LiLa2TaO6 (No. 148); GGA-PBEsol; minimum optical phonon frequency ω_min at the Γ point (imaginary modes negative) -65.27 cm-1; ⟨ε∞⟩ 4.978; mean long-wavelength refractive index 2.231; birefringence Δn (ne − no) -0.091
BaCaLaN2 (P2/m); r2SCAN+D3(BJ); mean Ca–neighbor distance (3 nearest neighbors) 2.446 Å; mean Ba–neighbor distance (3 nearest neighbors) 2.712 Å
NbPtSi(001) surface (No. 62), 14.7 Å slab; HSE (remark: doubtful: it includes the strain energy of another functional's geometry); surface formation energy 2.46 J/m^2
CsThS2F(100) surface (No. 11), 7.9 Å slab; GGA-PBEsol; electron affinity χ 2.22 eV
SrPd3P (No. 6); r²SCAN; N(E) within ~0.4 eV of EF 0.369 states/eV per atom
bismuth oxytelluride (Bi2O2Te) (No. 139), S on the Te site, substituted fraction x = 1/5; GGA-PBEsol; substitution energy E_sub -0.18 eV
Pd6Au3In2Sb (No. 71); PET-MAD-S 1.6 (machine-learned potential); minimum optical phonon frequency ω_min at the Γ point (imaginary modes negative) 47.53 cm-1
monoclinic magnesium tungstate, Bi on the Mg site, substituted fraction x = 1/4; HSE (remark: doubtful: it includes the strain energy of another functional's geometry); substitution energy E_sub 5.95 eV